Re on Sn's site in rutile SnO2 (P42/mnm) (in its lowest form at each charge) was studied in DD-r2SCAN (remark: the supercell may bias an open shell's anisotropy; not checked against measurements), where its slope of the formation energy with tensile biaxial strain in the (001) plane (charge +2, Fermi level at the valence band top) equals 119 meV/% and its slope of the formation energy with tensile strain under uniaxial stress along [100] (charge +2, Fermi level at the valence band top) equals 24 meV/%. Within r2SCAN meta-GGA, Mg on Al's site next to Mg on Al's site in α-Al2O3 (R-3c) (in its lowest form at each charge) (remark: the supercell may bias an open shell's anisotropy; not checked against measurements) is found to have a slope of the formation energy with tensile biaxial strain in the (001) plane (charge 0) of -220 meV/%, a slope of the formation energy with tensile strain under uniaxial stress along [100] (charge 0, minimum over orientations) of -108 meV/% and a slope of the formation energy with tensile strain under uniaxial stress along [100] (charge 0, maximum over orientations) of -50 meV/%. Within DD-r2SCAN, a N–Al defect pair (N_O–Al_Si) in zircon-type hafnium(IV) silicate (lowest-energy configuration for each charge state) (remark: the supercell may bias an open shell's anisotropy; not checked against measurements) is found to have a slope of the formation energy with tensile biaxial strain in the (001) plane (charge +3, Fermi level at the valence band top) of -202 meV/%, a slope of the formation energy with tensile strain under uniaxial stress along [100] (charge +3, Fermi level at the valence band top, minimum over orientations) of -123 meV/% and a slope of the formation energy with tensile strain under uniaxial stress along [100] (charge +3, Fermi level at the valence band top, maximum over orientations) of -68 meV/%.